Relaxed structures from a DFT study of interstitial Ni at the Ga core of the 90° Shockley partial in GaAs (F-43m)

They can include metastable forms and reference structures, such as a clean host or a free molecule. Learned potentials proposed many of the starting structures, and made any amorphous part.

The defect in the dipole's cell (As288Ga288Ni), relaxed in r2SCAN:
577
Lattice="19.6274 -19.6999 0.0151 21.968 19.6999 -0.0305 0 0 16.0337" pbc="T T T"
As 15.678 -13.535 0.008
As 22.618 -13.537 0.005
Ga 18 -12.711 0.01
As 10.98 -10.256 0.018
As 17.968 -10.251 0.008
As 24.872 -10.228 0.002
Ga 20.287 -9.433 0.008
As 20.323 -6.974 0.009
As 27.198 -6.985 0.005
Ga 29.503 -6.201 0.023
Ga 8.591 -6.127 0.012
Ga 15.704 -6.143 0.001
Ga 22.639 -6.148 0.006
As 8.495 -3.673 0.002
As 15.831 -3.686 0.001
As 22.765 -3.688 0.004
As 29.562 -3.743 0.015
Ga 3.807 -2.868 0.004
Ga 18.192 -2.87 0.003
Ga 25.084 -2.859 -0.003
As 3.43 -0.419 0.039
As 18.55 -0.427 -0.005
Ga 1.094 0.414 0
Ga 7.906 0.389 0.008
As 35.443 2.824 0.001
As 21.138 2.873 0.001
As 14.325 2.999 0.015
Ga 16.617 3.746 0.012
Ga 23.468 3.71 -0.003
Ga 37.755 3.708 -0.016
As 30.599 6.105 0.029
As 16.696 6.18 0.015
As 23.577 6.164 0
Ga 12.126 6.961 -0.009
Ga 18.992 6.986 0.004
Ga 25.907 6.976 0.002
Ga 32.937 6.956 -0.003
As 12.126 9.396 -0.002
As 19.015 9.433 0.006
As 25.943 9.436 -0.003
Ga 14.421 10.195 0.033
Ga 21.313 10.261 -0.005
Ga 28.268 10.258 0.008
As 21.276 12.716 -0.011
As 28.241 12.72 -0.011
Ga 16.683 13.458 -0.007
Ga 23.579 13.541 -0.016
As 23.47 15.996 -0.028
Ga 18.848 16.795 -0.023
Ga 30.585 3.62 0.084
As 14.4 12.636 0.072
Ga 31.872 -3.017 0.216
Ga 13.94 0.607 0.243
As 32.431 -0.628 0.722
Ga 11.705 0.466 1.21
As 34.724 -0.618 1.74
As 12.231 -3.587 1.849
Ga 12.179 -6.066 1.936
Ga 24.331 0.43 1.935
As 16.979 -16.819 2.007
Ga 19.283 -15.986 2.01
As 19.168 -13.534 2.01
As 26.034 -13.493 1.988
Ga 14.471 -12.749 2.014
Ga 21.473 -12.714 2.009
As 14.467 -10.268 2.008
As 21.437 -10.258 2.008
As 28.299 -10.253 1.995
Ga 30.61 -9.509 2.008
Ga 9.815 -9.397 2.026
Ga 16.801 -9.436 2.014
Ga 23.737 -9.428 2.01
As 30.603 -7.081 2.012
As 16.84 -6.967 2.02
As 23.767 -6.976 2.009
As 9.827 -6.909 2.009
Ga 19.177 -6.153 2.014
Ga 26.071 -6.17 2.006
As 5.024 -3.671 2.018
As 19.308 -3.692 2.019
As 26.166 -3.713 2.001
Ga 35.106 -3.037 2.007
Ga 21.644 -2.855 2.004
Ga 28.471 -2.931 2.015
Ga 7.347 -2.793 2.042
Ga 14.674 -2.814 1.984
As 28.792 -0.474 1.95
As 15.243 -0.402 2.048
As 21.978 -0.407 1.986
Ga 4.623 0.422 2.019
Ga 17.528 0.41 2.026
Ga 39.275 0.429 1.965
As 4.225 2.873 1.99
As 10.845 2.917 1.977
As 17.711 2.868 2.009
As 24.634 2.876 1.99
Ga 34.154 3.572 2.006
Ga 13.137 3.748 2.009
Ga 20.014 3.701 2.008
Ga 27.006 3.672 1.999
Ga 6.474 3.769 1.965
As 27.085 6.14 2.001
As 34.099 6.072 1.993
As 13.237 6.187 2.018
As 20.123 6.154 2.007
Ga 29.433 6.943 2.04
Ga 8.695 7.015 1.96
Ga 15.543 6.958 2.02
Ga 22.43 6.988 2.004
As 15.567 9.4 2.032
As 22.467 9.445 2.002
As 29.459 9.429 2.012
Ga 17.857 10.228 2.011
Ga 24.782 10.271 2
As 17.826 12.679 2.008
As 24.758 12.731 1.992
Ga 20.111 13.518 1.995
Ga 27.076 13.569 1.995
As 20.004 15.973 1.981
Ga 22.284 16.815 1.975
As 21.962 19.273 1.975
Ga 32.888 -6.305 2.118
As 6.998 -0.344 2.126
As 31.707 2.772 2.137
As 32.854 -3.873 2.24
Ga 31.036 0.397 2.452
Ni 10.357 0.905 3.058
As 11.925 -0.566 3.761
As 38.077 -0.431 3.908
Ga 27.648 0.407 3.905
Ga 35.694 0.414 3.877
As 20.435 -16.824 4.012
Ga 22.726 -15.993 4.014
As 15.676 -13.547 4.012
As 22.614 -13.542 4.014
Ga 17.998 -12.72 4.012
Ga 24.903 -12.713 4.011
As 10.98 -10.267 4.024
As 17.971 -10.261 4.013
As 24.859 -10.267 4.012
Ga 27.155 -9.473 4.005
Ga 13.306 -9.396 4.004
Ga 20.289 -9.441 4.013
As 20.327 -6.983 4.012
As 27.155 -7.039 4.01
As 13.323 -6.91 3.983
Ga 29.465 -6.334 4.016
Ga 15.679 -6.115 4.021
Ga 22.639 -6.15 4.01
Ga 8.669 -6.022 4.02
As 29.46 -3.918 4.004
As 36.237 -3.769 4.031
As 22.761 -3.695 4.006
As 15.781 -3.647 4.029
As 8.688 -3.52 4.019
Ga 3.789 -2.869 4.009
Ga 11.178 -2.881 3.956
Ga 25.075 -2.871 4.002
Ga 18.165 -2.849 4.019
As 3.456 -0.414 3.997
As 25.35 -0.419 3.976
Ga 1.135 0.422 3.985
Ga 20.881 0.423 4.025
As 28.147 2.83 4.026
As 14.272 2.865 3.986
As 21.152 2.874 4.007
As 35.414 2.856 3.994
As 7.519 3.053 4.017
Ga 16.573 3.68 4.008
Ga 23.483 3.705 3.998
Ga 37.753 3.696 3.974
Ga 9.795 3.867 3.98
As 16.674 6.135 4.019
As 23.592 6.166 4.002
As 9.823 6.291 3.984
Ga 32.939 6.942 4.006
Ga 12.126 7.024 4.012
Ga 18.974 6.96 4.009
Ga 25.922 6.988 4.002
As 12.127 9.45 4.016
As 19.007 9.412 4.01
As 25.965 9.457 4
Ga 14.435 10.195 4.043
Ga 21.304 10.251 4.006
Ga 28.296 10.297 4.008
As 21.271 12.707 3.999
As 28.302 12.779 3.994
Ga 16.687 13.481 4.02
Ga 23.573 13.535 3.993
As 23.46 15.99 3.981
Ga 18.852 16.817 3.977
As 18.537 -0.407 4.077
Ga 14.15 0.399 4.06
Ga 8.197 0.692 4.08
Ga 30.568 3.611 4.132
As 30.594 6.097 4.072
As 14.422 12.624 4.081
Ga 31.67 -3.045 4.244
As 31.157 -0.64 4.769
Ga 10.523 0.616 5.418
As 28.855 -0.62 5.764
As 34.778 -0.481 5.925
Ga 39.253 0.419 5.921
As 10.936 2.986 5.945
As 16.958 -16.826 6.012
Ga 19.27 -15.997 6.015
As 19.158 -13.542 6.02
As 26.029 -13.47 6.042
Ga 14.509 -12.707 6.017
Ga 21.466 -12.722 6.02
As 21.429 -10.266 6.02
As 14.485 -10.242 6.005
As 28.297 -10.229 6.022
Ga 30.607 -9.48 6.038
Ga 9.815 -9.402 6.029
Ga 16.816 -9.427 6.015
Ga 23.729 -9.437 6.015
As 30.602 -7.05 6.044
As 16.855 -6.968 6.01
As 23.753 -6.988 6.017
As 9.827 -6.914 6.026
Ga 19.188 -6.153 6.015
Ga 26.058 -6.198 6.016
Ga 12.186 -6.101 6.029
As 26.127 -3.752 6.014
As 5.015 -3.679 6.005
As 19.319 -3.697 6.011
As 12.25 -3.63 6.036
Ga 28.427 -3.024 5.988
Ga 21.654 -2.861 6.012
Ga 35.079 -2.945 6.018
Ga 7.323 -2.781 5.993
As 21.994 -0.415 6.021
As 6.881 -0.34 5.952
Ga 4.558 0.426 5.999
Ga 24.31 0.441 6.001
As 4.218 2.881 6.013
As 17.694 2.864 6.018
As 24.618 2.886 6.011
Ga 13.23 3.74 5.998
Ga 20.01 3.69 6.008
Ga 26.974 3.7 6.003
Ga 34.233 3.688 6.036
Ga 6.459 3.796 6.04
As 20.12 6.149 6.013
As 13.257 6.182 6
As 27.074 6.16 6.014
As 34.153 6.15 6.009
Ga 8.69 7.041 5.998
Ga 15.556 6.966 6.025
Ga 22.431 6.98 6.006
Ga 29.417 6.971 6.048
As 15.574 9.406 6.044
As 22.469 9.439 6.007
As 29.453 9.446 6.02
Ga 17.868 10.223 6.015
Ga 24.784 10.265 6.003
As 17.84 12.669 6.011
As 24.758 12.726 5.995
Ga 20.117 13.531 6.001
Ga 27.075 13.562 5.992
As 20.008 15.988 5.986
Ga 22.291 16.827 5.983
As 21.979 19.286 5.951
Ga 32.898 -6.291 6.096
Ga 14.651 -2.796 6.061
Ga 17.355 0.415 6.084
As 32.867 -3.857 6.174
As 14.972 -0.347 6.216
As 31.906 2.823 6.151
Ga 32.552 0.442 6.459
As 10.18 -0.397 7.647
Ga 10.823 -2.796 7.907
As 25.511 -0.418 7.942
Ga 27.902 0.419 7.9
Ga 35.932 0.39 7.88
As 20.424 -16.827 8.022
Ga 22.711 -15.995 8.027
As 15.679 -13.536 8.025
As 22.617 -13.536 8.026
Ga 18 -12.712 8.026
Ga 24.892 -12.659 8.03
As 10.98 -10.258 8.037
As 17.969 -10.252 8.024
As 24.87 -10.218 8.027
Ga 13.319 -9.438 8.021
Ga 20.288 -9.434 8.024
Ga 27.173 -9.418 8.024
As 13.367 -6.972 8.005
As 20.325 -6.975 8.025
As 27.196 -6.975 8.027
Ga 29.504 -6.198 8.041
Ga 8.596 -6.115 8.026
Ga 15.709 -6.15 8.021
Ga 22.641 -6.148 8.024
As 36.229 -3.795 8.004
As 8.504 -3.655 8.019
As 15.84 -3.693 8.018
As 22.766 -3.689 8.021
As 29.562 -3.741 8.032
Ga 3.819 -2.857 8.02
Ga 18.198 -2.872 8.022
Ga 25.085 -2.859 8.014
As 3.494 -0.404 8.037
As 18.555 -0.428 8.028
As 38.228 -0.438 7.957
Ga 1.136 0.418 8.008
Ga 7.89 0.427 8.026
Ga 20.868 0.424 8.007
As 35.443 2.824 8.018
As 7.619 2.906 8
As 21.14 2.874 8.017
As 28.183 2.858 7.985
As 14.362 3.007 8.022
Ga 23.47 3.712 8.013
Ga 37.756 3.708 8.001
Ga 9.867 3.794 7.97
Ga 16.644 3.754 8.025
As 30.599 6.104 8.047
As 9.831 6.225 7.985
As 16.71 6.188 8.029
As 23.579 6.166 8.016
Ga 12.133 6.985 8.005
Ga 19.002 6.994 8.02
Ga 25.909 6.979 8.019
Ga 32.937 6.954 8.015
As 12.13 9.415 8.013
As 19.023 9.44 8.022
As 25.945 9.44 8.014
Ga 14.427 10.206 8.048
Ga 21.32 10.268 8.012
Ga 28.271 10.264 8.024
As 21.283 12.723 8.006
As 28.247 12.729 8.006
Ga 16.687 13.463 8.009
Ga 23.587 13.549 8.001
As 23.481 16.005 7.988
Ga 18.85 16.798 7.993
Ga 30.584 3.619 8.102
As 14.403 12.645 8.089
Ga 31.872 -3.016 8.233
Ga 13.899 0.622 8.279
As 32.431 -0.627 8.74
Ga 11.653 0.61 9.305
As 34.725 -0.618 9.756
As 12.247 -3.576 9.868
As 10.964 2.924 9.937
As 16.978 -16.82 10.024
Ga 19.28 -15.987 10.028
As 19.166 -13.535 10.027
As 26.036 -13.496 10.011
Ga 14.473 -12.754 10.034
Ga 21.471 -12.713 10.027
As 14.471 -10.276 10.03
As 21.436 -10.258 10.027
As 28.299 -10.248 10.019
Ga 30.611 -9.507 10.027
Ga 9.816 -9.39 10.043
Ga 16.803 -9.439 10.032
Ga 23.734 -9.423 10.033
As 30.603 -7.079 10.031
As 16.846 -6.972 10.038
As 23.766 -6.972 10.029
As 9.829 -6.897 10.027
Ga 19.181 -6.154 10.032
Ga 26.07 -6.165 10.028
Ga 12.182 -6.059 9.959
As 5.026 -3.668 10.035
As 19.312 -3.694 10.037
As 26.166 -3.71 10.021
Ga 35.106 -3.037 10.024
Ga 21.647 -2.855 10.022
Ga 28.471 -2.931 10.034
Ga 14.689 -2.811 9.996
As 28.793 -0.474 9.968
As 21.983 -0.407 10.006
Ga 17.507 0.412 10.049
Ga 24.334 0.431 9.953
Ga 39.284 0.429 9.974
As 4.23 2.874 10.011
As 17.715 2.869 10.029
As 24.634 2.878 10.007
Ga 34.154 3.571 10.024
Ga 20.017 3.7 10.026
Ga 27.007 3.673 10.016
Ga 6.481 3.764 9.98
Ga 13.205 3.818 9.999
As 27.085 6.142 10.017
As 34.1 6.07 10.01
As 13.265 6.237 10.029
As 20.125 6.155 10.024
Ga 8.694 7.022 9.983
Ga 15.569 6.982 10.034
Ga 22.432 6.989 10.022
As 15.578 9.418 10.048
As 22.47 9.447 10.019
As 29.461 9.433 10.028
Ga 17.867 10.24 10.027
Ga 24.784 10.274 10.017
As 17.831 12.687 10.025
As 24.761 12.734 10.009
Ga 20.116 13.524 10.011
Ga 27.079 13.572 10.013
As 20.007 15.978 9.996
Ga 22.288 16.818 9.989
As 21.976 19.276 9.974
Ga 32.889 -6.303 10.136
Ga 7.347 -2.79 10.065
As 15.217 -0.399 10.072
Ga 4.641 0.425 10.055
Ga 29.434 6.946 10.056
As 7.021 -0.335 10.166
As 31.707 2.771 10.154
As 32.854 -3.872 10.257
Ga 31.037 0.397 10.471
As 11.77 -0.373 11.623
Ga 11.195 -2.759 11.926
As 38.079 -0.432 11.917
Ga 27.651 0.408 11.922
Ga 35.695 0.413 11.891
As 20.432 -16.826 12.029
Ga 22.721 -15.994 12.032
As 15.676 -13.551 12.031
As 22.612 -13.543 12.031
Ga 17.997 -12.721 12.03
Ga 24.902 -12.717 12.03
As 10.981 -10.264 12.04
As 17.971 -10.263 12.032
As 24.859 -10.27 12.031
Ga 27.155 -9.474 12.028
Ga 13.306 -9.395 12.02
Ga 20.288 -9.441 12.031
As 20.328 -6.983 12.031
As 27.155 -7.04 12.031
As 13.327 -6.907 11.998
Ga 29.465 -6.336 12.035
Ga 15.683 -6.114 12.036
Ga 22.638 -6.147 12.03
Ga 8.674 -6.001 12.037
As 29.46 -3.92 12.022
As 36.236 -3.77 12.047
As 22.761 -3.693 12.025
As 15.784 -3.648 12.045
As 8.701 -3.493 12.035
Ga 3.784 -2.877 12.026
Ga 18.166 -2.85 12.036
Ga 25.075 -2.869 12.021
As 3.44 -0.423 12.008
As 25.353 -0.417 11.994
Ga 1.124 0.42 11.996
Ga 20.879 0.423 12.041
As 28.148 2.832 12.043
As 14.278 2.868 11.987
As 21.15 2.875 12.027
As 35.413 2.854 12.011
As 7.562 3.007 12.005
Ga 16.573 3.682 12.027
Ga 23.482 3.706 12.017
Ga 37.752 3.693 11.992
Ga 9.849 3.802 11.966
As 16.675 6.136 12.036
As 9.839 6.234 11.974
As 23.592 6.167 12.02
Ga 32.939 6.943 12.023
Ga 12.129 7.014 12.031
Ga 18.974 6.96 12.027
Ga 25.922 6.99 12.019
As 12.124 9.442 12.035
As 19.006 9.412 12.027
As 25.967 9.459 12.017
Ga 21.304 10.25 12.023
Ga 28.299 10.302 12.024
As 21.269 12.705 12.016
As 28.306 12.786 12.011
Ga 16.686 13.479 12.037
Ga 23.57 13.532 12.01
As 23.455 15.985 11.997
Ga 18.851 16.816 11.993
As 18.533 -0.407 12.09
Ga 14.06 0.396 12.056
Ga 30.568 3.613 12.149
As 30.594 6.098 12.088
Ga 14.434 10.191 12.06
As 14.42 12.62 12.099
Ga 8.061 0.614 12.248
Ga 31.67 -3.046 12.262
As 31.158 -0.641 12.788
Ga 10.298 0.588 13.281
As 28.856 -0.62 13.781
As 34.78 -0.483 13.94
Ga 39.245 0.415 13.935
As 10.918 2.903 13.946
As 16.955 -16.829 14.029
Ga 19.267 -15.998 14.032
As 19.157 -13.543 14.037
As 26.035 -13.501 14.046
Ga 14.508 -12.707 14.033
Ga 21.464 -12.722 14.037
As 21.428 -10.266 14.037
As 28.303 -10.263 14.03
As 14.485 -10.241 14.021
Ga 9.817 -9.395 14.043
Ga 16.816 -9.426 14.032
Ga 23.727 -9.437 14.031
As 16.855 -6.966 14.028
As 23.753 -6.988 14.034
As 9.828 -6.905 14.039
Ga 19.188 -6.153 14.032
Ga 26.057 -6.198 14.034
Ga 12.179 -6.063 14.021
As 26.127 -3.752 14.032
As 4.998 -3.701 14.022
As 19.318 -3.697 14.029
As 12.236 -3.578 14.015
Ga 28.427 -3.024 14.006
Ga 21.653 -2.86 14.03
Ga 35.079 -2.947 14.035
Ga 7.305 -2.81 14.013
As 21.996 -0.415 14.035
Ga 4.469 0.413 14.044
Ga 24.311 0.443 14.017
As 4.219 2.876 14.021
As 17.683 2.864 14.04
As 24.618 2.887 14.029
Ga 13.206 3.702 13.998
Ga 20.002 3.687 14.029
Ga 26.974 3.701 14.02
Ga 6.48 3.758 14.033
As 20.114 6.146 14.032
As 13.246 6.153 14.019
As 27.075 6.161 14.031
As 34.153 6.15 14.025
Ga 8.703 6.997 13.999
Ga 15.543 6.951 14.041
Ga 22.427 6.976 14.024
As 22.464 9.433 14.024
As 29.455 9.449 14.037
Ga 17.861 10.215 14.031
Ga 24.779 10.256 14.021
As 17.835 12.662 14.028
As 24.748 12.715 14.013
Ga 20.112 13.525 14.018
Ga 27.064 13.546 14.008
As 20.003 15.983 14.003
Ga 22.285 16.822 14
As 21.967 19.281 13.963
Ga 30.605 -9.491 14.057
As 30.601 -7.059 14.062
Ga 32.896 -6.296 14.114
Ga 14.647 -2.794 14.071
As 6.751 -0.4 14.057
Ga 17.339 0.417 14.085
Ga 34.233 3.688 14.053
Ga 29.419 6.973 14.064
As 15.567 9.394 14.061
As 32.867 -3.861 14.191
As 14.952 -0.346 14.195
As 31.906 2.823 14.168
Ga 32.554 0.442 14.475
As 10.186 -0.423 15.565
Ga 10.804 -2.798 15.91
Ga 27.901 0.42 15.916
Ga 35.931 0.388 15.897
As 20.423 -16.827 16.037
Ga 22.714 -15.995 16.037
Ga 24.897 -12.67 16.034
Ga 13.316 -9.425 16.029
Ga 27.177 -9.433 16.03
As 13.358 -6.955 16.003
As 36.226 -3.8 16.022
As 25.509 -0.417 15.958
As 38.227 -0.44 15.976
Ga 20.865 0.424 16.017
As 7.588 2.866 16.015
As 28.184 2.859 16.001
Ga 9.825 3.745 15.967
As 9.829 6.186 15.997
